HSE06 run on La3RhAl3Sn2 [P-62m] finished: density of states within about 0.2 eV of the Fermi level = 0.240 states/eV per atom